Computed values

compound; symmetry; system; method; result
GaFeMnO₄; Imma; -; r2SCAN; theoretical band gap 0.48 eV
Hf4GaC2; Cmcm; interstitial S; r2SCAN; "single-atom sulfur binding energy in the host -0.99 eV; V(host + one S atom) − V(host) 15.2 Å3; ΔM_tot of the cell on adding one S atom 0.00 Bohr magnetons"